vdW-DF3-opt2 predicts that scheelite hafnium germanate has a stiffness matrix element C33 of 336 GPa, a stiffness matrix element C44 of 80.6 GPa and a stiffness matrix element C66 of 102 GPa.
r²SCAN+rVV10 gives InBr3 in C2/m a cohesive energy per atom of 2.78 eV per atom. Experiment gives InBr3 (C2/m) a cohesive energy of 2.59 eV per atom (heats of formation).